DFT results

interstitial O near the interfaces of SiO₂ on 4H-SiC(0001) and (000-1) (4.6 Å into the 4H-SiC from interface 1, the Si face, (0001), of 4H-SiC against SiO2, bonded to 1 C + 1 Si at charge 0, bonded to 3 Si at charge -2, Fermi level at the VBM of 4H-SiC, against O2 molecules) was studied in HSE06 (remark: one site in one model; a charge may be bound only by the small cell; not checked against measurements), where its formation energy (q = -1) equals 3.91 eV.
SiH2I adsorbed on Si-terminated MnP-type RhSi(011) (axes b < a < c) precovered with 20.2 Rh per nm² (1.58 nm² cell) was studied in rev-vdW-DF2 (remark: this method missed its lab check on clean surfaces; an adsorbed state may be short-lived), where its formation energy relative to SiH₄(g), HI(g) and H₂(g) equals -3.88 eV and its ΔΔE_ads vs. clean surface (positive = weaker binding) equals -1.56 eV.
Mo(PF₃)₅ adsorbed on Mo(110) with an O precoverage of 6.8 nm⁻² (cell cross-section 1.75 nm^2) was studied in RPBE//rev-vdW-DF2 (remark: the same calculation in rev-vdW-DF2 missed its lab check on clean surfaces; a bond is so stretched that an adsorbate may be little more than its pieces), where its energy of formation from Mo(s), HF(g), PH₃(g) and H₂(g) equals -4.32 eV.
NH₂NH(ad) on an Ir(211) slab preloaded with 1.6 acac ligands per nm² (1.82 nm² cell, acac: acetylacetonate) was studied in r2SCAN+rVV10//rev-vdW-DF2 (remark: the same calculation in rev-vdW-DF2 missed its lab check on clean surfaces; the layer rearranges into a higher form than its reference, and a lower one may exist; the layer has a lower arrangement that the search missed; the search may have missed a lower arrangement of the layer), where its ΔE_f [NH₃(g)/H₂(g) reference] equals 0.27 eV.
Rh(100) with adsorbed CHCCHCCHO was studied in r2SCAN+rVV10//rev-vdW-DF2 (remark: the same calculation in rev-vdW-DF2 missed its lab check), where its formation energy relative to CH₄(g), H₂O(g) and H₂(g) equals 5.07 eV.
Within RPBE//rev-vdW-DF2, Ti(N(CH3)2)3Cp adsorbed on Si-terminated C54-TiSi2(111) precovered with 8.8 Si per nm² (1.82 nm² cell) (remark: the same calculation in rev-vdW-DF2 missed its lab check on clean surfaces; the search may have missed a lower arrangement of the layer) is found to have an energy of formation from gaseous Ti(N(CH₃)₂)3Cp of 0.35 eV and a ΔΔE_ads vs. clean surface (positive = weaker binding) of -0.13 eV.
COOH adsorbed on Ru(101̄5) precovered with 0.6 cymene per nm² (1.69 nm² cell, cymene: p-cymene) was studied in RPBE//rev-vdW-DF2 (remark: the same calculation in rev-vdW-DF2 missed its lab check on clean surfaces; the search may have missed a lower arrangement of the layer), where its formation energy relative to H₂O(g), CH₄(g) and H₂(g) equals 1.64 eV.
Within HISS, an Al vacancy near the interface of SiO2 on the polar faces of Al0.25Ga0.75N (5.8 Å into the Al0.25Ga0.75N from interface 1, the metal face, (0001), of Al0.25Ga0.75N against SiO2, at a site bonded to 4 N, Fermi level at the VBM of Al0.25Ga0.75N, against fcc Al) (remark: one site in one model; the defect moves or rebonds away from this site; not converged with the cell's size; an unsure charge correction; a hybrid's energy for a metal is a doubtful reference; not checked against measurements) is found to have a formation energy (q = +4) of 4.84 eV and a formation energy (q = +3) of 5.56 eV.
SiH₃SiHSiH₃* on acac-precovered CoSi(100) (mixed Co–Si termination, 2.6 acac ligands/nm²) (1.56 nm² cell, acac: acetylacetonate) was studied in optB88-vdW//rev-vdW-DF2 (remark: the same calculation in rev-vdW-DF2 missed its lab check on clean surfaces), where its ΔE_f [SiH₄(g)/H₂(g) reference] equals -1.02 eV.